MACE-MPA-0 (machine-learned potential) gives Ga2AlN3 (Cm, monoclinic) (biaxially strained by +1.5% in the (100) plane) an elastic strain energy of 4.990 meV/atom and an average in-plane stress (σxx + σyy)/2 (tensile > 0) of 4.663 GPa.